Computed values

Calculations on rhombohedral yttrium oxyfluoride (0001) in R-3m, #166 with r2SCAN+rVV10 yield a surface energy per unit area of 0.68 J/m².
Calculations on Na2Cu5Si4O14 in P-1 with r2SCAN+U yield an enthalpy of formation of -2.07 eV per atom.
Calculations on Sn<sub>2</sub>Sr<sub>5</sub>P<sub>6</sub> (100) in Pbam, #55 (alternative termination) with r2SCAN+rVV10 (remark: may be polar) yield a surface energy per unit area of 0.82 J/m².
With G₀W₀@r2SCAN, we obtain for Bi<sub>2</sub>CdBa in I4/mmm, #139 a band narrowing at E<sub>F</sub> from r2SCAN to G0W0 of -6 %, an occupied quasiparticle bandwidth from one-shot GW on r2SCAN of 4.99 eV and a quasiparticle renormalization factor Z at E<sub>F</sub> from G₀W₀ on top of r²SCAN of 0.705.
Calculations on the (10-1) surface of LiCa3Ga3 in C2/m with PBEsol yield a WF of 2.67 eV.
Calculations on TiAl<sub>10</sub>Ba<sub>3</sub>O<sub>20</sub> in C2/m, #12 with HSE06 yield a calculated E<sub>gap</sub> of 5.11 eV.
Calculations on Hf<sub>2</sub>CSb in P6<sub>3</sub>/mmc, #194 with r2SCAN yield a bulk modulus of 153 GPa.
Calculations on ZnNi<sub>2</sub>Sc<sub>2</sub> in P4/mbm, #127 with r2SCAN yield a volumetric mass density of 5.74 g/cc, a formation energy ΔE<sub>cp</sub> relative to the most competing phases of 67 meV per atom, an E<sub>coh</sub> per atom of 4.19 eV per atom and a D(E<sub>F</sub>) of 0.81 per eV per atom.
With r2SCAN, we obtain for GaCu<sub>2</sub>Sc<sub>3</sub> (01-13) in P-3m1, #164 a WF of 3.58 eV.
Calculations on thallium hexachloroplatinate in Fm-3m, #225 with HSE06 with spin-orbit coupling where it matters, at 300 K yield a conduction-band DOS effective mass from HSE06 of 1.27 m0.
With r2SCAN+D4, we obtain for 1T-ZrTe2 in P-3m1 a magnetization M of 0.00 μ_B/atom.
With HSE06, we obtain for Zn<sub>7</sub>BaO<sub>8</sub> in P3m1, #156 a calculated E<sub>gap</sub> of 2.51 eV.
With r2SCAN, we obtain for Al<sub>2</sub>CoY in Cmcm, #63 a ratio of the second-largest to the largest principal plasma energy of 0.86, an α<sub>sol</sub> (flat surface) of 44 %, a light transmittance τ<sub>v</sub> of a layer of thickness 10 nm under daylight illumination of 25 %, a plasmonic quality factor −ε<sub>1</sub>/ε<sub>2</sub> at 633 nm of 0.00, a 633 nm reflectivity of 51 % and a reflectance difference between polarizations at 633 nm of 10 points.
Calculations on Ti<sub>7</sub>MnSr<sub>5</sub>Ba<sub>3</sub>O<sub>24</sub> in Cm, #8 with r2SCAN+U yield a site magnetic moment (max.) of 2.59 Bohr magnetons, a saturation magnetic polarisation J<sub>s</sub> of 0.00 T and an energy gain of the FM state over the most stable alternative spin configuration of -2 meV per magnetic atom.
With r2SCAN, we obtain for GaFe<sub>8</sub>Hf<sub>3</sub> in R3m, #160 a bulk modulus of 150 GPa.
With r2SCAN+U with independent particles and r2SCAN+U's gap, at long wavelengths, we obtain for VMgO<sub>3</sub> in Cmcm, #63 a Δn(ω→0) in the IPA of 0.229 and a n(0) (IPA) of 1.89.